Computed values

formula  symmetry  system  functional  remark  γ_surf [J/m^2]
(0 1 0) scandium aluminate surface  P21/m  thickness t = 6.5 Å  rigid-ion Morse (force field)  -  1.91
(1 1 0) intermetallic Nb4RhPt3 surface  P4/mmm  thickness t = 9.9 Å  r2SCAN meta-GGA  -  2.55
(0 0 1) intermetallic MgY6Ru5 surface  Immm  thickness t = 7.2 Å  r2SCAN meta-GGA  -  1.70
hafnium cobalt silicide HfCoSi  P4/nmm  (1 0 0) surface, thickness t = 9.2 Å  DFT-LDA  doubtful: it includes the strain energy of another functional's geometry  2.92
(1 0 0) thallium hexafluoroantimonate surface  C2/m  thickness t = 7.6 Å  DFT (PBEsol)  -  0.05
(1 1 0) intermetallic Sc3Rh2Al surface  P4/mmm  thickness t = 4.6 Å  DFT (PBEsol)  -  1.54
(1 1 0) intermetallic ZrAu2Al surface  Fm-3m  thickness t = 4.6 Å  optPBE-vdW  doubtful: it includes the strain energy of another functional's geometry  1.23
thorium germanide Th2Ge  I4/mcm  (1 0 1) surface, thickness t = 9.3 Å  HSE06 hybrid DFT  doubtful: it includes the strain energy of another functional's geometry  1.42
(11-20) intermetallic Co4NiCu2 surface  R3m  thickness t = 6.1 Å  r2SCAN+rVV10  doubtful: it includes the strain energy of another functional's geometry  2.62
(1 1 0) intermetallic Ti3AuAl2 surface  P4/mmm  thickness t = 6.0 Å  HSE06 hybrid DFT  doubtful: it includes the strain energy of another functional's geometry  1.80
Ni2Sn  P63/mmc  (10-10) surface, 11.0 Å film  r2SCAN meta-GGA  -  1.57
MnFe4PtNi4  P4mm  (110) surface, 7.2 Å film  BEEF-vdW  doubtful: it includes the strain energy of another functional's geometry  1.93